Within r²SCAN, the (110) surface of ScAgZnAl (F-43m) (6.8 Å film) is found to have a calculated E_gap of 0.00 eV.
CoSI (C2/m) was studied in r2SCAN+rVV10, where its calculated E_gap equals 0.52 eV.
Within HISS, In₂AlNP₂ (Imm2) is found to have a calculated E_gap of 1.05 eV.
Within GGA-PBEsol, ZrPt₇Si₂ (I4/mmm) is found to have a calculated E_gap of 0.00 eV.
HfTi₄MoN₆ (C2/m) was studied in HSE03, where its calculated E_gap equals 0.00 eV.
AgSnCl₃ (R3̄) was studied in HSE12, where its calculated E_gap equals 4.09 eV.
Within HSE12s, InCrS₃ (Cmc2₁) is found to have a calculated E_gap of 1.78 eV.
In₆PAs₅ (R3) was studied in B3LYP, where its calculated E_gap equals 0.76 eV.
MgHg₂STeSe (Cm) was studied in HSE06, where its calculated E_gap equals 0.62 eV.
Within HISS, a thin (100)-oriented layer of SrMgPd (t ≈ 8 Å, outermost Pd atoms replaced with Ni) is found to have a calculated E_gap of 0.00 eV.
Within HSE12s, ZrMoGe (Pnma) is found to have a calculated E_gap of 0.00 eV.
Within HSE06, the (101) surface of La₅In₃ (I4/mcm) (slab thickness = 13.8 Å) is found to have a calculated E_gap of 0.00 eV.
Within HSE12s, SrWO₄ (strontium tungsten oxide) (I4₁/amd) is found to have a calculated E_gap of 6.35 eV.
Sn₂MgO₃ (Pmn2₁) was studied in r²SCAN, where its calculated E_gap equals 1.63 eV.
The (001) surface of NaSnF₂Cl (P2₁/m) (slab thickness = 7.7 Å) was studied in LDA, where its calculated E_gap equals 3.48 eV.
HfZrTi₂S₄Se₄ (C2/m) was studied in rVV10, where its calculated E_gap equals 0.00 eV.